Q: What does r2SCAN+rVV10 give for Ga₂SeS₂ (space group I4₁md, No. 109) (at 600 K)?
A: The cutoff frequency for 50% of the phonon heat transport is 29 cm⁻¹ and the cutoff frequency for 90% of the phonon heat transport is 160 cm⁻¹.

Task: estimate the r2SCAN meta-GGA result for Y₃O₄Cl (space group Cmcm, No. 63) (at 600 K).
Answer: cutoff frequency for 50% of the phonon heat transport 109 cm⁻¹ and cutoff frequency for 90% of the phonon heat transport 410 cm⁻¹

Q: What does r2SCAN+rVV10 give for Cs3Lu2Cl9 (space group R-3c) (at 300 K)?
A: The cutoff frequency for 50% of the phonon heat transport is 22 cm⁻¹ and the cutoff frequency for 90% of the phonon heat transport is 65 cm⁻¹.

Task: estimate the r2SCAN meta-GGA result for Nb₃Cr₃C (space group Fd3̄m, No. 227) (at 600 K).
Answer: cutoff frequency for 50% of the phonon heat transport 82 cm⁻¹ and cutoff frequency for 90% of the phonon heat transport 172 cm⁻¹

Task: estimate the r2SCAN meta-GGA result for Ca₆CoN₅ (space group P6₃/mcm, No. 193) (at 300 K).
Answer: cutoff frequency for 50% of the phonon heat transport 78 cm⁻¹ and cutoff frequency for 90% of the phonon heat transport 205 cm⁻¹

Task: estimate the r2SCAN+U result for Mn₂Al₄Si₅O₁₈ (space group Cccm, No. 66) (at 300 K).
Answer: cutoff frequency for 50% of the phonon heat transport 58 cm⁻¹ and cutoff frequency for 90% of the phonon heat transport 204 cm⁻¹

Q: What does r2SCAN+rVV10 give for BaBi₂O₄ (space group C2/m, No. 12) (at 300 K)?
A: The cutoff frequency for 50% of the phonon heat transport is 41 cm⁻¹ and the cutoff frequency for 90% of the phonon heat transport is 345 cm⁻¹.

Q: What does r2SCAN+rVV10 give for Rb₂CoSe₂ (space group Ibam, No. 72) (at 300 K)?
A: The cutoff frequency for 50% of the phonon heat transport is 33 cm⁻¹ and the cutoff frequency for 90% of the phonon heat transport is 81 cm⁻¹.